Calculated properties

Compound & Symmetry & Method & Remark & Net magnetic moment [μB/atom] \\
\hline
Cd$_{4}$GeS$_{6}$ & No. 9 & r2SCAN meta-GGA & - & 0.00 \\
Sc$_{7}$Al$_{8}$TiF$_{48}$ & No. 148 & r2SCAN meta-GGA & the magnetic order is undecided & 0.02 \\
Ac$_{2}$H$_{3}$As$_{3}$O$_{9}$ & No. 62 & r2SCAN meta-GGA & - & 0.00 \\
NbMo$_{7}$F$_{48}$ & No. 71 & HSE06+D3 & the magnetic order is undecided & 0.02 \\
Ba$_{16}$Co$_{15}$VO$_{48}$ & No. 2 & r2SCAN+U & the magnetic order is undecided & 0.00 \\
Y$_{11}$Al$_{20}$VO$_{48}$ & No. 22 & r2SCAN meta-GGA & the magnetic order is undecided & 0.03 \\
LiAlCl$_{4}$ & No. 14 & r2SCAN meta-GGA & - & 0.00 \\
Li$_{3}$Mg$_{4}$In & No. 166 & r2SCAN meta-GGA & - & 0.00 \\
Cs$_{2}$CaBr$_{4}$ & No. 139 & r2SCAN+rVV10 & - & 0.00 \\
Hf$_{5}$ZrC$_{4}$ & No. 12 & r2SCAN meta-GGA & - & 0.00 \\
Ti$_{3}$Tc$_{2}$Al & No. 164 & r2SCAN meta-GGA & - & 0.00 \\
SnNbO4 & C2/c & HSE06 hybrid DFT & - & 0.00 \\